At the HSE06 level, substitutional zinc (Zn_Hf) near the interface in an amorphous HfO2-on-InGa3Zn2O8 stack, both layers amorphous (0.1 Å from interface 1 in a-InGa3Zn2O8, coordinated by 6 O) (remark: one site in one model; a metastable level; includes a wider rearrangement of the stack; involves a charge at which the stack's own anions bond to each other; not converged with the cell's size; this method missed its lab check; includes rebonding) shows a Franck–Condon (vertical) transition level from charge +1 to 0, above Ev of a-InGa3Zn2O8 of 3.44 eV, a reorganization energy in the final charge state, q = +1 → 0 of 1.67 eV and a configuration coordinate displacement ΔQ for the +1/0 transition of 6.9 amu^½ Å.

At the HSE06 level, a regular O atom (as a self-trapping site) near the interface of amorphous Al2O3 on amorphous InGa3Zn2O8 (3.8 Å from interface 2 in a-Al2O3, coordinated by 2 Al) (remark: one site in one model; the glass itself may hold the carrier; this method missed its lab check; includes rebonding) shows a Franck–Condon (vertical) transition level from charge +1 to 0, above Ev of a-InGa3Zn2O8 of 2.76 eV, a reorganization energy in the final charge state, q = +1 → 0 of 1.81 eV and a configuration coordinate displacement ΔQ for the +1/0 transition of 4.8 amu^½ Å.